DFT results

r²SCAN+SOC run on orthorhombic Zr₃Ga₅ in Cmcm, orthorhombic finished: density of states within about 0.4 eV of the Fermi level = 0.350 states/eV per atom
PBEsol run on tetragonal Pd₇AlGe₂ in I4/mmm, tetragonal, neutral palladium vacancy defect (11-fold site), 30-atom simulation cell finished: density of states within about 0.4 eV of the Fermi level = 0.316 states/eV per atom
PBEsol run on monoclinic SrNi₄Cu₈ in C2/m, monoclinic, zinc dopant on a nickel site, 1-in-8 replacement finished: density of states within about 0.4 eV of the Fermi level = 0.575 states/eV per atom
WC run on monoclinic Ca₂LaCu₄Si₄ in C2/m, monoclinic finished: density of states within about 0.4 eV of the Fermi level = 0.453 states/eV per atom
r2SCAN run on tetragonal Y₂Ni₄SnGe₃ in P4̄m2, tetragonal, neutral germanium on the nickel site (site 2 of 3), 30-atom simulation cell finished: density of states within about 0.4 eV of the Fermi level = 0.447 states/eV per atom
PBEsol run on monoclinic SmCu₂Si₂ in C2/m, monoclinic finished: density of states within about 0.4 eV of the Fermi level = 1.655 states/eV per atom, largest spin moment on one atom = 5.458 μB
r2SCAN run on orthorhombic Th₂Al₂C₃ in Pnnm, orthorhombic finished: density of states within about 0.4 eV of the Fermi level = 0.132 states/eV per atom
PBEsol run on L10 CoPt in P4/mmm, Sc substituting for Pt, 1 in 16 finished: density of states within about 0.4 eV of the Fermi level = 1.178 states/eV per atom, spin polarisation near the Fermi level = -55.76 %, net spin moment of the cell = 33.4 μB, largest spin moment on one atom = 1.829 μB
HSE06 run on tetragonal LaScSn₆ in P4/mmm, tetragonal finished: density of states within about 0.4 eV of the Fermi level = 0.457 states/eV per atom
EV93 run on tetragonal RuPt₂ in I4/mmm, tetragonal, neutral ruthenium vacancy defect, 27-atom simulation cell finished: density of states within about 0.4 eV of the Fermi level = 1.262 states/eV per atom
HSEsol run on hexagonal V₂MoB₆ in P6/mmm, hexagonal, manganese dopant on a vanadium site, 1-in-6 replacement finished: density of states within about 0.4 eV of the Fermi level = 0.286 states/eV per atom, spin polarisation near the Fermi level = 1.59 %, net spin moment of the cell = 4.354 μB, largest spin moment on one atom = 3.583 μB
HSE06 run on hexagonal Fe₅Si₃ in P6₃/mcm, hexagonal, gallium dopant on an iron site (15-fold site), 1-in-20 replacement finished: density of states within about 0.4 eV of the Fermi level = 0.222 states/eV per atom, spin polarisation near the Fermi level = -24.01 %, largest spin moment on one atom = 2.740 μB
r2SCAN run on RuFeP2 in Pmc21 finished: density of states within about 0.4 eV of the Fermi level = 0.313 states/eV per atom, spin polarisation near the Fermi level = -43.64 %, largest spin moment on one atom = 0.486 μB
HISS run on trigonal TaSnS₃Se in P3m1, trigonal, nitrogen dopant on a sulfur site (site 2 of 3), 1-in-12 replacement finished: density of states within about 0.4 eV of the Fermi level = 0.224 states/eV per atom
GAM run on hexagonal HfTaB₄ in P6/mmm, hexagonal, neutral hafnium on the tantalum site, 54-atom simulation cell finished: density of states within about 0.4 eV of the Fermi level = 0.207 states/eV per atom
WC run on tetragonal BaCo₂N₂ in I4/mcm, tetragonal, boron dopant on a nitrogen site, 1-in-12 replacement finished: density of states within about 0.4 eV of the Fermi level = 0.381 states/eV per atom